Computed values

La-Rh-Ag-Sn compound La₂Rh₃AgSn₄ (space group P-4m2, tetragonal) by DFT-r2SCAN → g(E_F) 0.67 per eV per atom
Y-Cu-Al compound Y₂CuAl₃ (space group P3m1, trigonal) by DFT-r2SCAN → g(E_F) 0.37 per eV per atom